Simulation summary

compound & symmetry & system & theory & result \\
\hline
MgNi4O6 & Cmcm & (130) surface & r2SCAN & work function 4.75 eV \\
V$_2$Ru$_3$Be (10$\bar{1}$3) surface & P$\bar{3}$m1 & - & r2SCAN & surface energy 3.23 J/m² \\
TaPt (201) surface & P4/mmm & - & r2SCAN & work function 4.66 eV \\
CeAuSb & P6$_3$/mmc & - & r2SCAN & energy of formation -1.04 eV per atom \\
MgBeSn2As4 & I-4 & - & r2SCAN+rVV10 & elongation of the equilibrium shape 1.087; flatness of the equilibrium shape 1; share of the equilibrium shape on its main form of face 34 %; mean surface energy of the equilibrium shape 0.87 J/m²; formation energy of a 5 nm particle -0.137 eV per atom; sphericity of the equilibrium shape 0.96 \\
baddeleyite (ZrO$_2$) & - & Mg$_{Zr}$ defect & r2SCAN, against HSE06's band edges & defect's donor level, below the conduction-band bottom 4.30 eV; defect's acceptor level, above the valence-band top 1.26 eV; defect's deepest level, from the nearer band edge 1.26 eV \\
CuHgInTe$_3$ & I$\bar{4}$2d & - & HSE06 & calculated least direct gap 0.59 eV; calculated band gap with spin-orbit coupling 0.32 eV \\
GaRuO$_4$ & I4$_1$md & - & HSE06 & calculated least direct gap 1.48 eV; calculated band gap with spin-orbit coupling 1.48 eV \\